Calculated properties

crystal & system & method & result \\
\hline
interstitially P-doped Σ3 (111)[1$\bar{1}$0] symmetric tilt GB in bcc W & GB coverage of one P atom per 0.17 nm², uniaxial strain along the GB normal at 0 K with no lateral strain, 30-site bicrystal supercell, shortest dimension 4.5 Å, 14 Å between GBs, zero strain at the solute-free bicrystal length, positive in tension & r2SCAN meta-GGA & normal stress at 0% strain -15.5 GPa; normal stress at 3% strain -2.5 GPa; normal stress at 6% strain 7.7 GPa; normal stress at 9% strain 16.3 GPa; normal stress at 12% strain 22.5 GPa; normal stress at 12.75% strain 22.6 GPa \\
Te segregated to a substitutional site at the Σ5 (310)[001] STGB in fcc Cu & GB coverage of one Te atom per 0.20 nm², uniaxial strain along the GB normal at 0 K with no lateral strain, 40-site bicrystal supercell, shortest dimension 3.6 Å, 12 Å between GBs, zero strain at the solute-free bicrystal length, positive in tension & RPBE & normal stress at 0% strain -5.2 GPa; normal stress at 3% strain -0.9 GPa; normal stress at 6% strain 2.8 GPa; normal stress at 9% strain 5.8 GPa; normal stress at 12% strain 7.8 GPa; normal stress at 15% strain 9.1 GPa \\
Re substituting for Mo at the Σ9 (114)[1-10] symmetric tilt grain boundary in bcc Mo & GB coverage of one Re atom per 0.21 nm², uniaxial strain along the GB normal at 0 K with no lateral strain, 36-site bicrystal supercell, shortest dimension 4.5 Å, 14 Å between GBs, zero strain at the solute-free bicrystal length, positive in tension & RPBE & normal stress at 0% strain 0.8 GPa; normal stress at 3% strain 10.1 GPa; normal stress at 6% strain 17.9 GPa; normal stress at 9% strain 23.8 GPa; normal stress at 12% strain 27.7 GPa; normal stress at 13.5% strain 28.8 GPa \\
Σ5 (210)[001] symmetric tilt grain boundary in fcc Al & laterally clamped tension normal to the boundary at 0 K, bicrystal with 32 sites, least width 4.0 Å, boundary spacing 15 Å, 450 eV energy cutoff, clean bicrystal length as gauge length, tension counted positive & r2SCAN meta-GGA & normal stress at 0% strain -0.2 GPa; normal stress at 3% strain 3.2 GPa; normal stress at 6% strain 6.1 GPa; normal stress at 9% strain 8.4 GPa; normal stress at 12% strain 9.5 GPa; normal stress at 15% strain 10.3 GPa \\